* TiMnFeSn in F-43m, #216: r²SCAN mean Bader basin volume V_Bader of Ti 11.5 Å³, mean Bader basin volume V_Bader of Mn 14.5 Å³, mean Bader basin volume V_Bader of Fe 15.2 Å³, mean Bader basin volume V_Bader of Sn 21.4 Å³
* ZrMnCoP2 in I-4m2, #119: r²SCAN mean Bader basin volume V_Bader of Zr 13.1 Å³, mean Bader basin volume V_Bader of Mn 10.2 Å³, mean Bader basin volume V_Bader of Co 10.7 Å³, mean Bader basin volume V_Bader of P 14.9 Å³